Calculated properties

With transition-state theory on HSE06-D3(BJ)//r²SCAN+rVV10, we obtain for the reaction O-VO(OiPr)2* → O-VO(OH)(OiPr)* + MeCH=CH2 (alkene elimination; following O-H* + VO(OiPr)3 → O-VO(OiPr)2* + iPrOH; the grafted V is bonded to one O of the surface) on hydroxylated α-cristobalite SiO₂(101) with 4.9 single silanols per nm² (1.63 nm² cell) (remark: not checked against measurements) a log10 of the rate constant of crossing the barrier in s⁻¹ (100 °C) of -10.5, a log10 of the rate constant of crossing the barrier in s⁻¹ (200 °C) of -5.4, a log10 of the rate constant of crossing the barrier in s⁻¹ (300 °C) of -2.0 and a log10 of the rate constant of crossing the barrier in s⁻¹ (400 °C) of 0.3.

Calculations on the reaction SiH3* → SiH2* + H* (decomposition of an adsorbed fragment; the group's H moves to a surface Ga atom that is three or more bonds from its site, and its Si atom bonds to a surface N atom that is two bonds from its site) at two bonded surface atoms (Ga-H and N-SiH3) on otherwise clean GaN(10-10) surface (1.32 nm² cell) with transition-state theory on RPBE//r²SCAN+rVV10 (remark: r2SCAN+rVV10 missed its lab check on barriers) yield a log10 of the rate constant of crossing the barrier in s⁻¹ (700 °C) of 6.6, a log10 of the rate constant of crossing the barrier in s⁻¹ (900 °C) of 7.6 and a log10 of the rate constant of crossing the barrier in s⁻¹ (1100 °C) of 8.3.

With transition-state theory on r²SCAN+rVV10, we obtain for the reaction SiH2Cl* → SiH2* + Cl* (decomposition of an adsorbed fragment; the group's Cl moves to a surface Ge atom that is three or more bonds from its site, and its Si atom bonds to a surface Ge atom that is two bonds from its site) at the two atoms of one dimer (Ge-SiH2Cl and Ge-Cl) on otherwise clean Ge(001)-(2×1) surface (2.56 nm² cell) (remark: this method missed its lab check on barriers; a higher saddle may lie on the way; a state with two lone dangling bonds may have a lower, spin-polarized form; other bonds change too; the reference surface relaxed to a lower form) a log10 of the rate constant of crossing the barrier in s⁻¹ (300 °C) of 0.2, a log10 of the rate constant of crossing the barrier in s⁻¹ (400 °C) of 2.0 and a log10 of the rate constant of crossing the barrier in s⁻¹ (500 °C) of 3.3.

Calculations on the reaction OH* + MeOH → OMe* + H2O (surface group's replacement) on hydroxylated bixbyite Y2O3(111), with 3.1 bridging OH per nm² (1.94 nm² cell) with transition-state theory on RPBE//r²SCAN+rVV10 (remark: not checked against measurements; the product isn't quite the equation's; the products lie above the transition state) yield a log10 of the rate constant of crossing the barrier in s⁻¹ (from the adsorbed state, 100 °C) of 8.5, a log10 of the rate constant of crossing the barrier in s⁻¹ (from the adsorbed state, 200 °C) of 9.4, a log10 of the rate constant of crossing the barrier in s⁻¹ (from the adsorbed state, 300 °C) of 10.0 and a log10 of the rate constant of crossing the barrier in s⁻¹ (from the adsorbed state, 400 °C) of 10.4.

Calculations on the reaction H* + H* → H2(g) (recombinative desorption) at two neighbouring rebonded atoms at a step's foot (Si-H and Ge-H) on otherwise Cl-saturated Si(001)(2×1) containing rebonded SB steps (4.73 nm² cell) with transition-state theory on RPBE//r²SCAN+rVV10 (remark: r2SCAN+rVV10 missed its lab check on barriers) yield a log10 of the rate constant of crossing the barrier in s⁻¹ (400 °C) of 1.5, a log10 of the rate constant of crossing the barrier in s⁻¹ (600 °C) of 4.5, a log10 of the rate constant of crossing the barrier in s⁻¹ (800 °C) of 6.4 and a log10 of the rate constant of crossing the barrier in s⁻¹ (1000 °C) of 7.7.

Calculations on the reaction N-H* + SiH2Me2 → N-SiHMe2* + H2 (first ligand exchange) on (0001) surface of β-Si₃N₄ covered with NH₂ (6.0 nm⁻²) and NH (6.0 nm⁻²) (1.50 nm² cell) with transition-state theory on HSE06-D3(BJ)//r²SCAN+rVV10 with a ωB97M-V cluster correction (remark: r2SCAN+rVV10 missed its lab check on barriers) yield a log10 of the rate constant of crossing the barrier in s⁻¹ (from the adsorbed state, 300 °C) of -0.9 and a log10 of the rate constant of crossing the barrier in s⁻¹ (from the adsorbed state, 400 °C) of 1.0.

Calculations on the reaction O-Zr(NMe2)3* → O-ZrH(NMe2)2* + MeN=CH2 (β-hydride elimination; following O-H* + Zr(NMe2)4 → O-Zr(NMe2)3* + HNMe2; the grafted Zr is bonded to two O of the surface) on hydroxylated m-ZrO₂(-111) with 4.5 bridging OH per nm² (1.33 nm² cell) with transition-state theory on r²SCAN+rVV10 (remark: not checked against measurements; the products lie above the transition state) yield a log10 of the rate constant of crossing the barrier in s⁻¹ (100 °C) of -11.3, a log10 of the rate constant of crossing the barrier in s⁻¹ (200 °C) of -6.3, a log10 of the rate constant of crossing the barrier in s⁻¹ (300 °C) of -3.0 and a log10 of the rate constant of crossing the barrier in s⁻¹ (400 °C) of -0.7.

Calculations on the reaction GaCl3(g) → GaCl2* + Cl* (dissociative adsorption; GaCl2 goes to the As atom and Cl to the Ga atom) at the two atoms of one dimer (bare Ga and bare As) on clean GaAs(001)-c(4×4)α surface (the dimer is the middle one of its block, 1.28 nm² cell) with transition-state theory on HSE06-D3(BJ)//r²SCAN+rVV10 (remark: r2SCAN+rVV10 missed its lab check on barriers) yield a log10 of the rate constant of crossing the barrier in s⁻¹ (from the adsorbed state, 400 °C) of 9.3, a log10 of the rate constant of crossing the barrier in s⁻¹ (from the adsorbed state, 550 °C) of 9.9 and a log10 of the rate constant of crossing the barrier in s⁻¹ (from the adsorbed state, 700 °C) of 10.3.